Crystal; Symmetry; Case; Theory; Result
Ta3Pd2; I4/mmm, no. 139; +2% biaxial strain in the (001) plane, other dimensions held; SevenNet-0 (machine-learned potential); "energy relative to the unstrained cell 16.54 meV/atom; mean in-plane stress, positive in tension 7.362 GPa"
InAl3SbAs3; P3m1; +1.5% biaxial strain in the (10-10) plane; DFT-r2SCAN; "energy relative to the unstrained cell 4.790 meV/atom; mean in-plane stress, positive in tension 1.950 GPa"
HfPtSi; F-43m, no. 216; -1% uniaxial strain along [001]; PET-MAD-S 1.6 (machine-learned potential); "energy relative to the unstrained cell 0.875 meV/atom; uniaxial stress, positive in tension -1.509 GPa"
ordered Mg0.75Cd0.25Te; P-43m, no. 215; -1% uniaxial strain along [111]; WC; "energy relative to the unstrained cell 0.468 meV/atom; uniaxial stress, positive in tension -0.440 GPa"
Be2CdZn2S5; R3m; +2% biaxial strain in the (11-20) plane; DFT-r2SCAN; "energy relative to the unstrained cell 7.090 meV/atom; mean in-plane stress, positive in tension 3.008 GPa"
Ga3P2Sb; I-4m2, no. 119; +0.8% biaxial strain in the (001) plane; DFT-PBEsol; "energy relative to the unstrained cell 0.938 meV/atom; mean in-plane stress, positive in tension 0.912 GPa"
ordered Mg0.2Cd0.8Te; R3m, no. 160; +2.25% uniaxial strain along [1-100], other dimensions held; SG4; "energy relative to the unstrained cell 2.865 meV/atom; uniaxial stress, positive in tension 1.339 GPa"
K2Li2SeTe; P4mm; +1.2% uniaxial strain along [110]; DFT (LDA); "energy relative to the unstrained cell 0.508 meV/atom; uniaxial stress, positive in tension 0.536 GPa"
ordered Zn2AsI0.5Br0.5; I-4, no. 82; +1.6% biaxial strain in the (100) plane; DFT-PBEsol; "energy relative to the unstrained cell 1.922 meV/atom; mean in-plane stress, positive in tension 0.743 GPa"
rock-salt MgSe; Fm-3m; +2.4% uniaxial strain along [001]; PBEsol+D3; "energy relative to the unstrained cell 4.371 meV/atom; uniaxial stress, positive in tension 2.808 GPa"
ordered Sc0.25Ga0.25Al0.5N; Cmmm, no. 65; -1% biaxial strain in the (100) plane; DFT-PBEsol; "energy relative to the unstrained cell 3.418 meV/atom; mean in-plane stress, positive in tension -5.715 GPa"
wurtzite-stannite MgCu2SiS4; -; +0.5% biaxial strain in the (001) plane; DFT (LDA); "energy relative to the unstrained cell 0.500 meV/atom; mean in-plane stress, positive in tension 0.688 GPa"
ordered In0.5Al0.5N; Pmc2_1, no. 26; -2.4% biaxial strain in the (010) plane, other dimensions held; SevenNet-0 (machine-learned potential); "energy relative to the unstrained cell 18.94 meV/atom; mean in-plane stress, positive in tension -10.15 GPa"
Cs3AgTe; P63/m; -1% uniaxial strain along [0001]; DFT-HSE06; "energy relative to the unstrained cell 0.380 meV/atom; uniaxial stress, positive in tension -0.246 GPa"
Ge2Si; P-3m1; +1.5% biaxial strain in the (0001) plane; DFT-r2SCAN; "energy relative to the unstrained cell 5.594 meV/atom; mean in-plane stress, positive in tension 2.955 GPa"
quartz (SiO2); P3_221, no. 154; -2% biaxial strain in the (0001) plane; Vashishta (force field); "energy relative to the unstrained cell 2.419 meV/atom; mean in-plane stress, positive in tension -1.583 GPa"
GeZr2S3Se3; P3m1, no. 156; +1.5% biaxial strain in the (10-10) plane, other dimensions held; DFT (LDA); "energy relative to the unstrained cell 2.845 meV/atom; mean in-plane stress, positive in tension 1.357 GPa"
MgZnO2; P4/nmm; -1% biaxial strain in the (001) plane; PET-OMat-S (machine-learned potential); "energy relative to the unstrained cell 1.479 meV/atom; mean in-plane stress, positive in tension -2.448 GPa"
ordered Si0.5Ge0.125Sn0.375; P2, no. 3; +2.4% uniaxial strain along [001]; HSE12s; "energy relative to the unstrained cell 4.182 meV/atom; uniaxial stress, positive in tension 2.229 GPa"
Cu3Au-type TiIr3; -; +2% biaxial strain in the (001) plane, other dimensions held; SevenNet-0 (machine-learned potential); "energy relative to the unstrained cell 20.26 meV/atom; mean in-plane stress, positive in tension 10.68 GPa"
ordered Hg0.75Zn0.25S0.25Te0.75; R3m, no. 160; -1.2% biaxial strain in the (11-20) plane; Stillinger-Weber (force field); "energy relative to the unstrained cell 1.958 meV/atom; mean in-plane stress, positive in tension -0.867 GPa"
Pb3CdTe4; Pmmm, no. 47; -1% biaxial strain in the (001) plane; DFT-PBEsol; "energy relative to the unstrained cell 1.831 meV/atom; mean in-plane stress, positive in tension -0.937 GPa"
chalcopyrite CuGaS2; -; -1.5% biaxial strain in the (001) plane; DFT-PBEsol; "energy relative to the unstrained cell 2.736 meV/atom; mean in-plane stress, positive in tension -1.619 GPa"
KLaTi2O6; C2/m; -2% uniaxial strain along [010]; DFT-r2SCAN; "energy relative to the unstrained cell 3.368 meV/atom; uniaxial stress, positive in tension -3.201 GPa"
Al5P4Sb; I-4; -4.5% biaxial strain in the (001) plane, other dimensions held; DFT-r2SCAN; "energy relative to the unstrained cell 56.86 meV/atom; mean in-plane stress, positive in tension -10.06 GPa"
SrSeO4; I41/a; -0.75% biaxial strain in the (001) plane; vdW-DF-cx; "energy relative to the unstrained cell 0.715 meV/atom; mean in-plane stress, positive in tension -1.110 GPa"
Hf2ZrS2Se4; C2/m, no. 12; -3% biaxial strain in the (001) plane, other dimensions held; rev-vdW-DF2; "energy relative to the unstrained cell 13.72 meV/atom; mean in-plane stress, positive in tension -3.270 GPa"
stannite Cu2CdSnSe4; I-42m; -2.4% biaxial strain in the (100) plane; CHGNet 0.3.0 (machine-learned potential); "energy relative to the unstrained cell 1.441 meV/atom; mean in-plane stress, positive in tension -0.390 GPa"
zinc-blende GaN; F-43m; +1.2% shear strain between [110] and [001]; BEEF-vdW; "energy relative to the unstrained cell 0.776 meV/atom; shear stress 1.769 GPa"
HfTe; I41md; +2.25% shear strain between [110] and [001]; DFT-HSE06; "energy relative to the unstrained cell 1.683 meV/atom; shear stress 1.187 GPa"
La2NbAsO8; I-4m2, no. 119; -1% biaxial strain in the (100) plane; BEEF-vdW; "energy relative to the unstrained cell 2.798 meV/atom; mean in-plane stress, positive in tension -2.568 GPa"
ZnGeO3; Amm2; +2.4% uniaxial strain along [010], other dimensions held; PET-OMat-S+D3(BJ) (machine-learned potential); "energy relative to the unstrained cell 6.001 meV/atom; uniaxial stress, positive in tension 5.440 GPa"